AlN (P6$_3$mc), periodically ordered alloy containing 1 C_Al per 8 Al lattice sites, wurtzite structure, neutral Al7CN8 cell of symmetry Cm, in shear on (10-10) along [-12-10], other stresses relaxed by r²SCAN (remark: not checked against measurements; the cell distorts with no load, and only one orientation of that was followed; earlier instabilities weren't tested) → ideal shear strength (first maximum of the true stress) 14.2 GPa, critical engineering shear strain at the stress peak 19 %, change in ideal shear strength relative to the pure host -28.9 %
amorphous InGaZnO$_4$ surface carrying 6.9 × 10¹⁴ OH/cm², band of the bend of OH bonded to Al and In (mixed with the bend of OH bonded to two Zn; the lower in wavenumber of 2 such; one mode per cell) at the reacting site before the step O-AlCl2* + H2O → O-AlCl(OH)* + HCl (earlier: AlCl3 monomer binds at O-H and loses Cl as HCl), 1.2 nm² cell by r2SCAN+rVV10 (remark: not checked against measurements; one small patch, and a learned potential made the glass) → infrared intensity per cell for polarization perpendicular to the surface 100 km/mol
an extra F atom in amorphous TiN, mean over cells by r2SCAN on a learned potential's geometries (remark: a learned potential made the glass; too high, as those sites weren't relaxed in DFT) → median of E$_{site}$ − E$_{min}$ over the other sites 2.77 eV
alpha-Al$_2$O$_3$ (R-3c), point defect Pt$_{i}$, charge +4, atom: Pt with 6 O at 1.98 Å and 2 Al at 2.37 Å, part of the defect by r2SCAN ΔSCF (remark: such values missed their lab check, which had only other elements; metastable, as the same atoms form a lower defect) → Pt 4f core-level shift with respect to Pt_Al in the +1 charge state 2.18 eV, initial-state term of ΔE$_B$(Pt 4f) (reference: Pt on the Al site, defect charge +1) 2.28 eV, final-state contribution to the Pt 4f core-level shift relative to Pt on the Al site in charge state +1 -0.10 eV
amorphous Ga-Zn oxide (Ga:Zn = 1:1), O atom (bonded to 1 Ga and 2 Zn at 1.86 to 1.93 Å), defect-free, quenched sample 4 by LAK on r2SCAN geometries (remark: such values missed their lab check; a learned potential made the glass) → electric quadrupole coupling constant C_Q of the O-17 nucleus 4.45 MHz
beta-Ga$_2$O$_3$, nearest-neighbor F$_{O}$–Va$_{Ga}$ pair, on the Ga site with 4 O neighbours at a mean 1.84 Å and the O site with 3 Ga neighbours at a mean 1.91 Å, net spin 1 μB at charge -1 and 0 μB at charge -2, in a metastable form at charge -1 by HSE (remark: the host also self-traps holes; such energies were too low in their lab check) → vertical optical emission energy, defect to valence band, charge -2 before capture 0.45 eV, vertical photoionisation energy for hole release from charge state -1 2.89 eV
RuSi (Pm-3m), in biaxial tension in (110), equal strains in the plane, free along its normal by r²SCAN (remark: run without spin, though a magnetic state lies lower at the highest stress) → strain energy at 0.8% biaxial strain 2.0 meV per atom, strain energy at 2% biaxial strain 12.1 meV per atom, strain energy at 4% biaxial strain 46.7 meV per atom
the reaction Hf(cyclo[C(CH2)CHCHCHCH])* → Hf* + cyclo[C(CH2)CHCHCHCH]* on Hf/N-terminated HfN(100) by RPBE//rev-vdW-DF2 (remark: this method puts whole depositions too far uphill) → reaction energy with each species adsorbed separately 1.60 eV
non-crystalline In–Ga–Zn oxide with [In]:[Ga]:[Zn] = 2:3:1, O atom (bonded to 1 In and 2 Ga; 3.39 Å from the defect) at an O vacancy holding one H (charge -1; as H on metal; the missing O was bonded to 1 In and 2 Ga; nearest metals Ga at 1.7 Å, In at 1.8 Å, Ga at 2.1 Å, Ga at 3.0 Å and Ga at 3.5 Å) by LAK on r2SCAN geometries (remark: such values missed their lab check; a learned potential made the glass; the structure isn't a minimum in HSE06; metals trap two of the electrons, and in HSE06 such forms are almost never as stable as charge +1; includes a lasting rearrangement of the glass) → electric quadrupole coupling constant C_Q of the O-17 nucleus 4.68 MHz
uncovered (-111) face of HfO$_2$ in the monoclinic phase, recoil ejection of Hf from the surface, kick 50° from the outward normal at a random open azimuth to the Hf atom, which has 6 Hf-O bonds to the surface and lies 0.91 Å below the highest atom, 1.31 nm² cell at 0 K by r²SCAN (remark: not checked against measurements) → E$_{removal}$ (neutral Hf to infinite separation, unrelaxed) 24.62 eV
6-atom Co cluster on β-Si$_3$N$_4$(10-10) with 4.5 NH$_2$ and 4.5 NH per nm², lowest heaped or upright form by r2SCAN+rVV10 (remark: an atom lies within the surface) → shortest Co-Co distance in the cluster 2.22 Å, nearest-neighbor distance to a surface N atom 2.11 Å, Bader net charge on the supported cluster (positive = electron-deficient) 0.01 e, net spin magnetisation of the cluster by Hirshfeld partitioning 13.7 μB, cluster–substrate binding energy excluding the relaxation of the detached cluster (positive = bound) 3.11 eV
missing O atom near the interface of a SiO$_2$ film on Ge(001), 0.4 Å into the Ge from interface 2, at a site bonded to 2 Ge by HSE (remark: one site in one model; this method missed its lab check) → effective correlation energy U (negative for negative-U behavior), charge state -1 -1.37 eV
non-crystalline In–Ga–Zn oxide with [In]:[Ga]:[Zn] = 1:4:1, Ga atom (neighbours O at 1.84, 1.84, 1.85 and 1.86 Å; nearest metal Zn at 3.02 Å; 2.39 Å from the defect) at interstitial H (charge +1; as a hydroxyl; nearest metals Ga at 2.4 Å, Zn at 2.5 Å, Ga at 3.1 Å, Ga at 3.2 Å and Ga at 3.3 Å) by r²SCAN (remark: such values missed their lab check; a learned potential made the glass; includes a lasting rearrangement of the glass) → C_Q (e²qQ/h) of ⁷¹Ga 10.6 MHz, η$_Q$ 0.62
bare Rh(111), Si atom (bonded to C and 3 Cl) of intact adsorbed SiMeCl3, coverage 1.01 per nm² by RPBE ΔSCF on r2SCAN+rVV10 geometries (remark: its lab check passed, but had no case like this; at best metastable, as a reacted form is lower) → Si 2p3/2 core-level binding energy (CLBE, Fermi-level reference, aligned to one measured peak) 102.65 eV
bare CoSi2(111), ending in a Si-Co-Si trilayer, ordered monolayer of the carboxylic acid C9H18O2 (R-COOH → RCOO* + ½ H2, R = octyl) by optB88-vdW on rev-vdW-DF2 geometries (remark: not checked against measurements; a small difference, which magnifies errors) → ΔE$_{rxn}$ per additional molecule for a coverage change from 3.28 to 4.10 nm⁻² (exothermic if negative) -3.2 eV
amorphous In-Zn oxide (In:Zn = 1:2), O atom (bonded to 1 In and 3 Zn at 1.93 to 2.23 Å), defect-free, quenched sample 4 by LAK on r2SCAN geometries (remark: such values missed their lab check; a learned potential made the glass) → electric quadrupole coupling constant C_Q of the O-17 nucleus 2.53 MHz
PtSSe (Se-Pt-S from the bottom) on GaS bilayer in AbbA BaC stacking, sites lettered from the bottom, anions in capitals, strained to a common lattice by r2SCAN+rVV10 (remark: not checked against measurements) → valence-band maximum (VBM) energy referenced to the upper vacuum level, at a fraction 0.20 of the path from Γ to K -6.642 eV, VBM weight on layer 1 from the bottom 7 %, VBM weight on layer 2 from the bottom 93 %, CBM energy at 0.77 of the distance from Γ to K, referenced to the top-surface vacuum level -4.904 eV, proportion of the conduction-band-edge state localised in layer 1 from the bottom 1 %, proportion of the conduction-band-edge state localised in layer 2 from the bottom 99 %
α-cristobalite SiO2(101) with 4.9 single silanols per nm², reaction Ga-O-H* + GaMe3 → Ga-O-GaMe2* + CH4 (next cycle's ligand exchange; following O-H* + GaMe3 → O-GaMe2* + CH4 and then O-GaMe2* + H2O → O-GaMe(OH)* + CH4 and then O-GaMe(OH)* + H2O → O-Ga(OH)2* + CH4; the grafted Ga is bonded to one O and one OH of the surface), 1.63 nm² cell by r2SCAN+rVV10 (remark: the starting surface has a lower form) → d(Ga–O) of the new bond in the product 1.83 Å
Si (Fd-3m), ordered alloy with Te on 1 of 16 Si sites, neutral Si15Te cell of symmetry R3m, in shear on (111) along [11-2], other stresses relaxed by r²SCAN (remark: not checked against measurements; another distortion may set in much earlier; the structure may change to another form before the highest stress; the cell distorts with no load, and only one orientation of that was followed; a metastable form, as the cell has a lower one with no load; earlier instabilities weren't tested; the guest probably rearranges at a first, lower peak) → ideal shear strength (a later, higher peak of the true stress) 7.63 GPa
Si$_{0.5}$Ge$_{0.5}$(100), dimers OH-terminated on Si and H-terminated on Ge, alternating sides along the row, band of the bend of OH bonded to Si (mixed with the Si-O stretch of OH bonded to Si; motion of the slab's own bonds; one mode per cell), 1.2 nm² cell by GGA-PBEsol (remark: not checked against measurements; one random arrangement of the alloy) → infrared intensity per cell for polarization perpendicular to the surface 1.7 km/mol
NbAl3 (I4/mmm), Cu on Al's site, the lowest of the inequivalent sites by RPBE on r2SCAN geometries (remark: not checked against measurements) → heat of solution of copper (references: bulk Cu and bulk Al) 0.52 eV
hexagonal GaN, nearest-neighbor O$_{N}$–Va$_{N}$ pair, net spin 0 μB at charge +2 and 1 μB at charge +1, in a metastable form at charge +2 by HISS (remark: the pair isn't bound at some charges; from an extrapolated curve; such barriers missed their lab check, and real ones can be far lower) → classical electron capture barrier at charge +2 from the configuration coordinate diagram 0.04 eV
a-InZnO (In:Zn = 1:1), O atom (neighbours In at 2.12 Å (which has 5 O), In at 2.14 Å (6 O), In at 2.16 Å (5 O)), defect-free, quenched sample 7, 1 eV broadening, energy scale calibrated to ZnO's measured peak by r2SCAN with a full core hole (remark: such values missed their lab check; a learned potential made the glass) → leading-edge position of the O K-edge XAS at σ$_{abs}$ = 0.25 Mb 531.00 eV, intensity-weighted mean energy of the O K-edge absorption (528–548 eV) 538.02 eV, O K-edge NEXAFS peak position (1st of 3) 532.8 eV, hν at the 2nd of 3 O K-edge absorption maxima 536.6 eV, energy position of peak 3 of 3 in the O K-edge absorption spectrum 539.7 eV
bare wz-ZnO(10-10), recoil ejection of Zn from the surface, kick along the outward normal to the Zn atom, which has 3 Zn-O bonds to the surface and lies 0.34 Å below the highest atom, 1.34 nm² cell at 0 K, one trajectory after a recoil of 9.847 eV by r2SCAN molecular dynamics → magnetization integrated over the atomic spheres of the Zn at 9.73 fs 0.00 μB, magnetization integrated over the atomic spheres of the Zn at 20.5 fs 0.00 μB, magnetization integrated over the atomic spheres of the Zn at 32.82 fs 0.00 μB, magnetization integrated over the atomic spheres of the Zn at 45.03 fs 0.30 μB, magnetization integrated over the atomic spheres of the Zn at 62.19 fs 0.32 μB, magnetization integrated over the atomic spheres of the Zn at 83.18 fs 0.27 μB
Ge-I, nearest-neighbor In$_{Ge}$–N$_{Ge}$ pair, in its lowest form at each charge by r²SCAN → relaxation volume ΔV$_{rel}$ of the 0 charge state -15.2 Å^3, biaxial strain coefficient of the formation energy, (001) plane, tensile strain positive, charge state q = 0 89 meV/%, minimum ∂E$_{form}$/∂ε over orientations, uniaxial tension along [110] with lateral relaxation, charge state 0 40 meV/%, strain sensitivity of the defect formation energy under [110] uniaxial tensile stress, signed maximum over orientations (q = 0) 47 meV/%
a-InZnO (In:Zn = 2:1), Zn atom (bonded to 4 O; 2.76 Å from the defect) at interstitial H (charge +1; as a hydroxyl; nearest metals Zn at 2.4 Å, In at 2.6 Å, Zn at 2.8 Å, In at 2.9 Å and In at 2.9 Å) by r²SCAN (remark: not checked against measurements; a learned potential made the glass; without the cell's charged background, about 0.2 eV higher per unit of positive charge; with the core hole its sign may differ) → Zn 1s XPS binding energy shift (initial-state approximation) referenced to the mean of all Zn sites in the defect-free film -0.27 eV, initial-state Zn 1s core-level binding energy shift relative to the same atom in the defect-free structure 0.20 eV
SiC (F-43m), Li_i at the 90° Si-core Shockley partial, Burgers vector 1/6⟨112⟩, line along ⟨110⟩, glide plane (111), core structure: glide set, with the double-period reconstruction, one defect per 12.3 Å of line by HSE06 on r2SCAN geometries (remark: not checked against measurements) → ground-state charge of the core-segregated defect with E$_F$ at the middle of the band gap 1 e, ground-state charge of the defect in bulk material away from the dislocation, E$_F$ at the middle of the band gap 1 e
Ca$_5$Sn$_4$O$_{13}$ in the Ruddlesden-Popper structure, stress-free, space group Cmc21, the ideal Ruddlesden-Popper cell's axes a ≤ b by DFT-LDA (remark: not checked against measurements) → mean Sn polar displacement along the a axis 0.013 Å, average b-axis polar displacement of tin atoms 0.013 Å, average c-axis polar displacement of tin atoms 0.000 Å, ionic polarisation using formal charges 7.0 μC cm⁻²
a-GaZnO (Ga:Zn = 1:2), O atom (bonded to 1 Ga and 3 Zn; to 2 Ga and 1 Zn without the defect; 2.58 Å from the defect) at interstitial H (charge -1; as H on metal; nearest metals Ga at 1.6 Å, Ga at 2.4 Å, Zn at 3.0 Å, Zn at 3.2 Å and Zn at 3.3 Å) by r²SCAN (remark: not checked against measurements; a learned potential made the glass; usually not the lowest form at this charge; includes a lasting rearrangement of the glass; without the cell's charged background, about 0.2 eV higher per unit of positive charge; with the core hole its sign may differ) → O 1s XPS binding energy shift (initial-state approximation) referenced to the mean of all O sites in the defect-free film 0.35 eV, initial-state O 1s core-level binding energy shift relative to the same atom in the defect-free structure 0.08 eV
gas-phase reaction NbCl$_5$ + PH$_3$ → Nb(PH$_2$)Cl$_4$ + HCl by ωB97X-D3(BJ) → length of the newly formed Nb–P bond in the first product 2.46 Å, first-product Mayer bond order for the newly created Nb–P bond 1.17, q$_{Hirshfeld}$(Nb) in product 1 0.66 e, length of the newly formed H–Cl bond in the second product 1.28 Å, MBO(H–Cl) for the new bond in the second product 0.99
non-crystalline In–Ga–Zn oxide with [In]:[Ga]:[Zn] = 2:1:3, In atom (bonded to 6 O; 2.91 Å from the defect) at interstitial H (charge +1; as a hydroxyl; nearest metals Ga at 2.2 Å, Zn at 2.4 Å, Zn at 2.6 Å, Ga at 2.9 Å and In at 2.9 Å) by HSE06 on r2SCAN geometries (remark: such values missed their lab check, which had only other elements; a learned potential made the glass) → ¹¹⁵In quadrupolar coupling constant C_Q 164 MHz
Sc$_2$O$_3$ (bixbyite), (111) surface, no adsorbates, reaction Sc* + WCl6(g) → [1 W in Sc's place, with 3 Cl adsorbed]* + ScCl3(g) at a top Sc atom (originally bonded to 5 O), 1.67 nm² cell by r2SCAN+rVV10 (remark: not checked against measurements) → conversion reaction energy -5.36 eV